Computed values

SevenNet-0 (machine-learned potential) predicts that BaCu4Se3 [Cmcm] (+1.5% biaxial strain in the (100) plane) has a strain energy E_s of 2.031 meV per atom and a mean in-plane stress σ_∥ (positive = tensile) of 1.064 GPa.

EAM (force field) gives monoclinic Ag7 Pt3 [C2/m] (-0.75% biaxial strain in the (001) plane) an average volume per atom of 15.7 Å³/atom.

evGW@r²SCAN predicts that orthorhombic C₄H₁₁NO₂Se [Pmn2₁] has a calculated minimum direct band gap of 8.076 eV.

HSE06 gives orthorhombic Ba1 F4 Mg1 [Cmcm] (+3% uniaxial strain along [010]) a longest Ba–X distance (X = first-shell neighbor) of 3.012 Å and a ⟨ε_⊥⟩ of -0.356 %.